DFT results

compound, space group, case, theory, r2SCAN+G0W0 band gap with SOC [eV], CBM exchange splitting Δex (G₀W₀/r²SCAN + SOC) [eV], spin-orbit-corrected offset of the lowest empty d level above EC in single-shot GW starting from r2SCAN [eV]
NiMnF8, Imm2, start: r²SCAN, spin-polarised G₀W₀@r2SCAN (with PBEsol+U's spin-orbit coupling added), 3.09, 0.00, 0.00
MnFe2S4, I-4, start: r²SCAN, spin-polarised G₀W₀@r2SCAN (with r2SCAN+U's spin-orbit coupling added), 1.51, 0.15, 0.00
Ni7MnO8, Fm-3m, start: r²SCAN, spin-polarised G₀W₀@r2SCAN (with r2SCAN+U's spin-orbit coupling added), 2.48, 0.00, 0.00